DFT results

At the r2SCAN+rVV10 level, perovskite SrTiO3:Ca,Hf (4 Ca_Sr + 4 Hf_Ti per 8 f.u.) (disorder modeled by one quasirandom supercell at zero stress) (remark: not checked against measurements; the perovskite cell's tilts and polarity may come from its cation order) shows an energy relative to 0.5 perovskite SrTiO3 + 0.5 perovskite CaHfO3 of 145.0 meV per formula unit.